Simulation summary

Crystal & Space group & Case & Method & Remark & Result & measured \\
\hline
Hg$_{2}$Zn$_{3}$Se$_{5}$ & Cm & - & r2SCAN & - & calculated widest gap in the density of states around E$_{F}$ 0.605 eV; calculated HOMO-LUMO gap 0.605 eV & - \\
MgVO$_{3}$ & Cmcm & molybdenum-for-magnesium substitution, Mo doping level: 16.7% & AM05 & doubtful & calculated widest gap in the density of states around E$_{F}$ 0.272 eV & - \\
BaLa$_{2}$S$_{4}$ & Cmcm & neutral sulfur vacancy defect (next to 3 La), supercell size: 28 atoms & HSE06 & doubtful: the moment doesn't fit the electron count, so bands are partly filled on this k-mesh & calculated widest gap in the density of states around E$_{F}$ 1.941 eV; calculated HOMO-LUMO gap 0.000 eV; total magnetic moment per cell 1 μB; maximum site-projected spin moment 0.052 μB & - \\
MnAuO3 & P-1 & - & r2SCAN+rVV10 & not the ground state & calculated widest gap in the density of states around E$_{F}$ 0.500 eV; calculated HOMO-LUMO gap 0.500 eV & - \\
Sb$_{6}$S$_{2}$Te$_{7}$ & C2/m & phosphorus-for-tellurium substitution (site 2 of 4), substitution level 1/21 & r2SCAN & doubtful: the cells may differ in a second way, such as a distortion that only some of them made, so their differences needn't come from the stated change & calculated widest gap in the density of states around E$_{F}$ 0.304 eV & - \\
HfMnO$_{4}$ & P2/c & neutral oxygen vacancy defect (next to 1 Hf and 2 Mn), supercell size: 24 atoms & DD-r2SCANH & not the ground state & calculated widest gap in the density of states around E$_{F}$ 1.952 eV; calculated HOMO-LUMO gap 1.952 eV; total magnetic moment per cell 14 μB; maximum site-projected spin moment 3.338 μB & - \\
Ag$_{2}$In$_{2}$SiSe$_{6}$ & Cc & gallium-for-indium substitution (site 1 of 2), substitution level 1/8 & DD-PBE0 & - & calculated widest gap in the density of states around E$_{F}$ 1.419 eV; calculated HOMO-LUMO gap 1.419 eV & undoped Ag2In2SiSe6 (Cc): optical gap = 1.72 eV (single crystal, 200 K) \\
Mg2Mo3O8 & P63mc & Zr substituting for Mg (4-fold site), 1 in 4 & LAK & doubtful: this method may have relaxed the cell to another structure than the given one & calculated widest gap in the density of states around E$_{F}$ 0.594 eV; calculated HOMO-LUMO gap 0.000 eV & - \\
In$_{2}$Al$_{2}$PSb$_{3}$ & P1 & germanium-for-antimony substitution (site 2 of 3), substitution level 1/12 & TASK & - & calculated widest gap in the density of states around E$_{F}$ 1.013 eV; calculated HOMO-LUMO gap 0.000 eV & - \\
cinnabar (mercuric sulfide) & - & palladium-for-mercury substitution, substitution level 1/12 & LDA & - & calculated widest gap in the density of states around E$_{F}$ 0.438 eV; calculated HOMO-LUMO gap 0.438 eV & undoped HgS (P3121): band gap = 2.0 eV (red form) \\
post-perovskite magnesium metasilicate & - & cobalt-for-magnesium substitution, substitution level 1/6 & HSE06 & - & calculated widest gap in the density of states around E$_{F}$ 4.992 eV; calculated HOMO-LUMO gap 4.992 eV; total magnetic moment per cell 3 μB; maximum site-projected spin moment 2.696 μB & undoped MgSiO3 (enstatite, Pbca): band gap = 8.8 eV (300 K, normal-incidence specular reflectance) \\
Cs$_{2}$PbGeBr$_{6}$ & Fm-3m & selenium-for-bromine substitution, Se doping level: 4.17% & PBEsol & - & calculated widest gap in the density of states around E$_{F}$ 0.695 eV; calculated HOMO-LUMO gap 0.000 eV & - \\
GaAl$_{5}$N$_{4}$P$_{2}$ & Cm & neutral phosphorus vacancy defect (site 2 of 2), supercell size: 24 atoms & LDA & - & calculated widest gap in the density of states around E$_{F}$ 0.261 eV; calculated HOMO-LUMO gap 0.000 eV & - \\
LiBH4 & Ama2 & Ge substituting for B, 1 in 8 & PBE0-1/3 & - & calculated widest gap in the density of states around E$_{F}$ 3.206 eV; calculated HOMO-LUMO gap 2.776 eV; total magnetic moment per cell 1 μB; maximum site-projected spin moment 0.174 μB & - \\
InGa2Al4P7 & Imm2 & neutral P vacancy (site 3 of 7), 28-atom cell & PBEsol+D3 & - & calculated widest gap in the density of states around E$_{F}$ 0.738 eV; calculated HOMO-LUMO gap 0.000 eV & - \\
RbMg$_{4}$P$_{2}$As & P4/mmm & neutral magnesium vacancy defect, supercell size: 32 atoms & PBEsol & doubtful: the moment doesn't fit the electron count, so bands are partly filled on this k-mesh & calculated widest gap in the density of states around E$_{F}$ 1.031 eV; calculated HOMO-LUMO gap 0.000 eV & - \\
Ge3N4 & P31c & B substituting for Ge (site 2 of 2), 1 in 12 & HSE06 & doubtful: a hybrid seldom loses a moment, so this one has probably kept a false state from its start & calculated widest gap in the density of states around E$_{F}$ 3.079 eV; calculated HOMO-LUMO gap 0.000 eV; total magnetic moment per cell 0.000 μB; maximum site-projected spin moment 0.216 μB & - \\
KBa$_{4}$Bi$_{3}$O & Fmmm & - & SG4 & - & calculated widest gap in the density of states around E$_{F}$ 0.756 eV; calculated HOMO-LUMO gap 0.756 eV & - \\
Mg$_{2}$AlTaN$_{4}$ & Pmn2$_{1}$ & - & MVS & - & calculated widest gap in the density of states around E$_{F}$ 4.217 eV; calculated HOMO-LUMO gap 4.217 eV & - \\
PdGeSe$_{3}$ & C2/m & - & HSE06 & - & calculated widest gap in the density of states around E$_{F}$ 1.649 eV; calculated HOMO-LUMO gap 1.649 eV & - \\
In$_{2}$Al$_{4}$PAs$_{5}$ & Cm & selenium-for-arsenic substitution (site 3 of 5), substitution level 1/15 & HSE06 & - & calculated widest gap in the density of states around E$_{F}$ 1.856 eV; calculated HOMO-LUMO gap 0.000 eV & - \\
RbVOBr4 & C2 & - & r2SCAN+D3(BJ)-ATM & - & calculated widest gap in the density of states around E$_{F}$ 1.135 eV; calculated HOMO-LUMO gap 0.997 eV & - \\
TiSi$_{6}$C$_{7}$ & Imm2 & germanium-for-silicon substitution (site 1 of 3), Ge doping level: 8.33% & LDA & - & calculated widest gap in the density of states around E$_{F}$ 1.160 eV; calculated HOMO-LUMO gap 1.160 eV & - \\
Ge2N2O & Cm & W substituting for Ge, 1 in 12 & HSE06 & - & calculated widest gap in the density of states around E$_{F}$ 2.342 eV; calculated HOMO-LUMO gap 1.474 eV; total magnetic moment per cell 2 μB & - \\